{"formula": "o-hafnium oxide", "sg": "Pca2_1, orthorhombic", "case": "nitrogen replacing oxygen adjacent to titanium replacing hafnium, charge 0, spin 1/2, on the O site with 3 Hf at a mean 2.10 Å, about C1 symmetry", "xc": "r2SCAN on HSE06 geometries", "remark": "this charge is never the stable one; the electron may be partly the host's own", "net spin magnetization summed over all Hf sites [electrons]": -0.01, "net spin magnetization summed over all N sites [electrons]": 0.82, "net spin magnetization summed over all O sites [electrons]": 0.21, "net spin magnetization summed over all Ti sites [electrons]": -0.02}
{"formula": "HZO", "sg": "Pc, monoclinic", "case": "scandium replacing hafnium adjacent to a missing oxygen atom, polar orthorhombic phase, Hf and Zr in alternate (001) planes, charge 0, spin 1/2, on the O site with 2 Hf and 1 Zr at a mean 2.11 Å, about C1 symmetry", "xc": "DFT-HSE06", "net spin magnetization summed over all Hf sites [electrons]": 0.17, "net spin magnetization summed over all O sites [electrons]": 0.35, "net spin magnetization summed over all Sc sites [electrons]": 0.20, "net spin magnetization summed over all Zr sites [electrons]": 0.28}